Calculated properties

the reaction Cu(hfac)2* → Cu(hfac)* + hfac* on Al-terminated θ-CuAl2(001) precovered with 10.9 H per nm², 1.83 nm² cell, hfac: hexafluoroacetylacetonate
functional: harmonic transition-state theory on rev-vdW-DF2
remark: this method missed its lab check on clean surfaces' barriers; the surface itself rearranges; the layer rearranges into a higher form than its reference, and a lower one may exist; it may split as it lands; the saddle has no imaginary mode on a rigid slab; may be too fast, as any rise to the separated fragments isn't counted
log10 of the rate constant of the forward reaction in s⁻¹ at 200 °C: 12.0
log10 of the rate constant of the forward reaction in s⁻¹ at 300 °C: 12.1
log10 of the rate constant of the forward reaction in s⁻¹ at 400 °C: 12.1

β-phase Si3N4 (0001) surface with areal densities of 6.0 OH/nm² and 6.0 NH/nm², band of the antisymmetric C-H stretch of CH3 bonded to N (the lower in wavenumber of 2 such; 9 modes per cell) at the reacting site after the step O-H* + Hf(NMe2)4 → O-Hf(NMe2)3* + HNMe2, 1.5 nm² surface cell
functional: r2SCAN+rVV10
remark: the product may have lower forms
bond length averaged over the stretching bonds: 1.099 Å
longitudinal Cartesian force constant between the bonded atoms: 27.9 eV/Å²

AlH3(N(CH3)3) adsorbed on Al/Cu-terminated η2-CuAl(001) (axes b < c < a)
functional: rev-vdW-DF2
remark: this method missed its lab check
adsorption energy E_ads (negative = bound): -2.17 eV
ΔEf [Al(s), CH4(g), NH3(g), H2(g) reference]: 0.43 eV

Hf substituted for one N atom 0.8 Å below the N-terminated ε-TaN(10-11) surface, optimized geometry has Hf off its nominal site
functional: BEEF-vdW on rescaled rev-vdW-DF2 geometries
remark: the same calculation in rev-vdW-DF2 missed its lab check on pure metals; reference state: metastable, as a structure with a displaced host atom lies over 1 eV lower
segregation energy relative to the equivalent site 4.8 Å below the surface (negative if this site is favored): -8.55 eV

diffusion of the interstitial B in bulk CsCl-type NiAl
functional: RPBE
remark: not checked against measurements
activation barrier for migration: 0.17 eV

wurtzite ZnO (space group P63mc), N on O's site next to S on O's site, charge 0, spin 1/2, about Cs symmetry, nucleus: Zn with 1 N at 1.97 Å and 3 O at 2.00 Å, 1.97 Å from the atom with the most spin
functional: DD-PBE0 on HSE06 geometries
zinc-67 nuclear quadrupole coupling constant (NQCC): -10.4 MHz
Voronoi spin population of the atom: 0.011 electrons

the aqueous cleavage of the Si-N bond of Si(NH2)F2-N(SiH3)2 (a cluster model of silicon nitride) by H3PO4 with H3O⁺, 3 further explicit waters, etchant at 1 mol/L, its parts already together, associative path
functional: ωB97M-V/SMD//B3LYP-D4
remark: this method missed its lab check
ΔG(INT4) vs. separated reactants (adduct, 25 °C): -52.6 kJ/mol
ΔG of TS5 (Si–N cleavage) vs. separated reactants at 25 °C: -20.2 kJ/mol
Gibbs free energy of the product complex relative to the separated reactants at 25 °C: -58.2 kJ/mol

Co (space group Fm-3m, No. 225), Mn_Co-O_i pair, 108-site supercell, pair separation 1.94 Å, 4 common host neighbors, O coordinated by 5 Co
functional: r²SCAN
change in relaxation volume upon pair formation: -0.1 Å³
largest displacement among the host lattice atoms: 0.19 Å
Bader charge on Mn: 0.63 e
nearest Mn–Co separation: 2.47 Å
off-centre shift of manganese relative to its lattice site: 0.13 Å
Bader charge on O: -1.19 e

c-Si, nearest-neighbor Sb_Si–Se_Si pair, charge 0, spin 1/2, about C3v symmetry, nucleus: Se with 3 Si at 2.42 Å, part of the defect, 2.42 Å from the atom with the most spin
functional: DD-PBE0 on HSE06 geometries
remark: probably depends on the cell's size
Voronoi spin population of the atom: 0.030 electrons

amorphous multicomponent oxide with In, Ga and Zn cations in a mole ratio of 5:1:3, O atom (bonded to 2 In and 1 Ga; to 3 In and 1 Ga without the defect; 2.86 Å from the defect) at interstitial H (charge -1; as a hydroxyl; nearest metals Zn at 2.3 Å, In at 2.6 Å, Ga at 2.8 Å, In at 2.9 Å and Zn at 3.0 Å)
functional: r²SCAN
remark: such values missed their lab check; a learned potential made the glass; it may ionize in a larger cell; metals trap two of the electrons, and in HSE06 such forms are almost never as stable as charge +1
¹⁷O quadrupole coupling C_Q (eQV_zz/h): -2.45 MHz
EFG asymmetry parameter η: 0.35

gaseous La(NMe2)2(OH), name: bis(dimethylamido)(hydroxo)lanthanum
functional: ωB97X-D3(BJ)
La Hirshfeld charge: 0.94 e
lowest Hirshfeld group charge among the N(CH3)2 ligands: -0.29 e
maximum dimethylamido ligand charge (Hirshfeld): -0.28 e
Hirshfeld partial charge of the OH fragment: -0.37 e

Ir interstitial in a-Ga2O3, net charge +2, mean of the cells
functional: r²SCAN
remark: not checked against measurements; a learned potential made the glass; charge or spin leaves the guest in some cells; a lower path may be missing; the glass settles at the lowest site, which raises the barrier
barrier for 10 Å migration out of its deepest site: 4.07 eV

amorphous Ga-Zn-O with Ga:Zn = 1:5, O atom (bonded to 1 Ga and 2 Zn at 1.83 to 2.02 Å), quenched structure 6, no defects
functional: HSE06 on r2SCAN geometries
remark: such values missed their lab check; a learned potential made the glass; the sign means little, as η is near 1
¹⁷O quadrupole coupling C_Q (eQV_zz/h): -3.93 MHz

N2H4* → NH2NH* + H* on Rh(211) already carrying 5.6 × 10¹⁴ Cl adatoms/cm², supercell area of 1.07 nm²
functional: RPBE//rev-vdW-DF2
remark: the layer rearranges into a higher form than its reference, and a lower one may exist; any barrier to entering the layer is left out
TS energy vs. gas-phase reactant: 0.39 eV

Ni on 1L 1T-PtS2 (one adsorbed atom)
functional: transition-state theory on rev-vdW-DF2 with r2SCAN+rVV10's prefactor
remark: the same calculation in r2SCAN+rVV10 missed its lab check on barriers
hop frequency per pathway in the easiest direction at 25 °C: 3.2e+07 s⁻¹
hop frequency per pathway in the easiest direction at 100 °C: 3.3e+08 s⁻¹
hop frequency per pathway in the easiest direction at 250 °C: 4.6e+09 s⁻¹
hop frequency per pathway in the easiest direction at 400 °C: 2e+10 s⁻¹

monoclinic ZrO2 (space group P21/c, No. 14), nearest-neighbor C_O–Cl_O pair, charge -2, spin 1/2, on the O site with 4 Zr at a mean 2.21 Å and the O site with 3 Zr at a mean 2.09 Å, about C1 symmetry, nucleus: Zr with 7 O at 2.06 to 2.28 Å, 3.11 Å from the atom with the most spin
functional: PBEsol on HSE06 geometries
Voronoi spin population of the atom: 0.165 electrons

Ti2N (space group P42/mnm, No. 136), P diffusing interstitially, resting state: P_N + kicked-out N
functional: r2SCAN+rVV10 on rescaled r2SCAN geometries
remark: not checked against measurements; the lowest interstitial has a host atom off its site, which may take a high barrier to reach; in the undisturbed crystal it would dissolve less, bind to vacancies more strongly and perhaps move faster; a lower path may have been missed; reaching this path from the most stable site may cost more
migration energy Em along [001] excluding zero-point energy: 0.66 eV
ZPE-corrected migration barrier in the [001] direction (ZPE from r2SCAN): 0.64 eV

amorphous multicomponent oxide with In, Ga and Zn cations in a mole ratio of 2:1:1, In atom (bonded to 7 O; 3.90 Å from the defect) at an O vacancy holding one H (charge -1; as H on metal; the missing O was bonded to 1 In, 2 Ga and 1 Zn; nearest metals Ga at 1.6 Å, Ga at 1.6 Å, Zn at 2.1 Å, In at 2.1 Å and In at 3.7 Å)
functional: r²SCAN
remark: not checked against measurements; a learned potential made the glass; it may ionize in a larger cell; metals trap two of the electrons, and in HSE06 such forms are almost never as stable as charge +1; without the cell's charged background, about 0.2 eV higher per unit of positive charge; with the core hole its sign may differ
In 1s XPS binding energy shift (initial-state approximation) referenced to the mean of all In sites in the defect-free film: 0.00 eV
In 1s binding energy shift in the initial-state approximation, relative to the same atom without the defect: -0.14 eV

interstitial B inside the layer in free-standing monolayer 1T-PtSe2
functional: dielectric-dependent range-separated hybrid r2SCAN
favoured charge state q for EF in the middle of the gap: 0.00 e
highest stable charge state: 1 e
minimum stable charge state: -1 e

gaseous CuF(vtms), name: fluoro(vinyltrimethylsilane)copper
functional: binary-encounter-Bethe (BEB) theory on G0W0 levels//ωB97X-D3(BJ)
remark: not checked against measurements
electron-impact TICS at 70 eV: 21.1 Å²
electron-impact TICS at 100 eV: 21.3 Å²
electron-impact TICS at 200 eV: 18.1 Å²
electron-impact TICS at 500 eV: 11.4 Å²
electron-impact TICS at 1000 eV: 7.19 Å²

SiH4* + F* → SiH3* + HF* over Ir(211) at an F precoverage of 12.8 per nm², supercell area of 1.09 nm²
functional: r2SCAN+rVV10//rev-vdW-DF2
remark: not checked against measurements; the layer rearranges into a higher form than its reference, and a lower one may exist; a pose with a barely broken bond is lower; an adsorbed state may be short-lived; it may split as it lands; the products may have a lower form, or attract
reaction energy for separately adsorbed reactants and products: -1.67 eV

gaseous MoCp2(NH2)2, name: diamidobis(cyclopentadienyl)molybdenum
functional: binary-encounter-Bethe (BEB) theory on G0W0 levels//ωB97X-D3(BJ)
remark: not checked against measurements
electron-impact TICS at 50 eV: 37.1 Å²
electron-impact TICS at 70 eV: 38.5 Å²
electron-impact TICS at 100 eV: 37.1 Å²
electron-impact TICS at 200 eV: 29.0 Å²
electron-impact TICS at 500 eV: 16.9 Å²
electron-impact TICS at 1000 eV: 10.2 Å²

aqueous SiH2(SiH3)-H + NH2O⁻ reaction (Si-H cleavage, Si cluster model), explicit solvation by 3 further H2O, 1 mol dm⁻³ etchant, by an associative mechanism
functional: DLPNO-CCSD(T)/CBS//B3LYP-D4 plus ωB97M-V/SMD solvation
remark: this method missed its lab check; the change with temperature is unreliable
base-10 logarithm of the per-bond Eyring rate in s⁻¹ at 80 °C and an etchant concentration of 1 mol L⁻¹: -0.1

c-In2O3, Se_O defect, total magnetic moment 1 μB for q = +5 and 0 μB for q = +4
functional: HSE06
remark: it has rearranged away from the named sites; one charge is never the lowest (negative U); an unsure charge correction; such values missed their lab check
lattice relaxation energy in charge state +5, starting from the relaxed structure of charge state +4: 0.90 eV
Huang–Rhys factor in charge state +5, starting from the geometry of charge state +4: 33
effective vibrational energy ħΩ of the charge +5 state along the +5/+4 configuration coordinate: 23 meV
lattice relaxation energy in charge state +4, starting from the relaxed structure of charge state +5: 0.99 eV
Huang–Rhys factor in charge state +4, starting from the geometry of charge state +5: 37
effective vibrational energy ħΩ of the charge +4 state along the +5/+4 configuration coordinate: 23 meV